Computed values

With r2SCAN, we obtain for Zr6P2O (space group C2/m) a shortest Zr–O bond length of 2.26 Å and a shortest Zr–P bond length of 2.67 Å.
With r²SCAN+rVV10, we obtain for Cs₃LiNp₃Se₈ (space group R-3m) a shortest Np–Se bond length of 2.81 Å, a shortest Li–Se bond length of 2.92 Å and a shortest Cs–Se bond length of 3.54 Å.
Calculations on Li₂CrO₄·2H₂O (space group P2₁2₁2₁) with r2SCAN yield a shortest O–H bond length of 0.97 Å, a shortest Cr–O bond length of 1.61 Å and a shortest Li–O bond length of 1.92 Å.
With r2SCAN, we obtain for Sc₃S₄ (space group Cmmm) a shortest Sc–S bond length of 2.56 Å.
With r2SCAN, we obtain for YCuAl₄Ge₂ (space group R-3m) a shortest Cu–Al bond length of 2.43 Å, a shortest Al–Ge bond length of 2.55 Å and a shortest Y–Ge bond length of 2.95 Å.
Calculations on La₂Si₃ (space group P-1) with r2SCAN yield a shortest Si–Si bond length of 2.38 Å and a shortest La–Si bond length of 3.03 Å.
With r2SCAN, we obtain for Zn₂(O₂)(SeO₄)₂ (space group P2₁/c) a shortest O–O bond length of 1.20 Å, a shortest Se–O bond length of 1.63 Å and a shortest Zn–O bond length of 1.93 Å.
Calculations on RaSrCu₂O₄ (space group P4/mmm) with r2SCAN yield a shortest Cu–O bond length of 1.98 Å, a shortest Sr–O bond length of 2.60 Å and a shortest Ra–O bond length of 2.84 Å.
With r²SCAN+rVV10, we obtain for C₂₀H₁₄I₂N₄O₂ (space group P-1) a shortest H–N bond length of 1.02 Å, a shortest C–H bond length of 1.08 Å, a shortest C–C bond length of 1.23 Å, a shortest C–O bond length of 1.23 Å, a shortest C–N bond length of 1.33 Å and a shortest C–I bond length of 2.01 Å.
Calculations on Pd₃In₂Ga₂ (space group Immm) with r2SCAN yield a shortest Pd–Ga bond length of 2.58 Å and a shortest Pd–In bond length of 2.75 Å.
Calculations on Y₂Co₃Al₁₄ (space group P6₃/mmc) with r2SCAN yield a shortest Co–Al bond length of 2.52 Å, a shortest Al–Al bond length of 2.54 Å and a shortest Y–Al bond length of 3.02 Å.
With r2SCAN, we obtain for Ti₁₀Si₃Sb₃ (space group P-62m) a shortest Ti–Ti bond length of 2.49 Å, a shortest Ti–Si bond length of 2.61 Å and a shortest Ti–Sb bond length of 2.69 Å.